Simulation summary

According to rVV10, CH7B3O [P-1] has a ΔEf of -0.2 eV atom⁻¹.
According to PET-OMat-S (machine-learned potential), HgSnSeTe [R3m] (remark: doubtful: it includes the strain energy of another functional's geometry) has a total-energy difference E − E_Amm2 of -64.90 meV atom⁻¹.
At the r2SCAN meta-GGA level, Ba4MgAgSn4 [Cm] shows a volume per atom of 35 Å³ per atom.
At the HSE12s level, MnCu2Zn [P4/mmm] shows a total magnetic moment per atom of 0.0 μ_B/atom.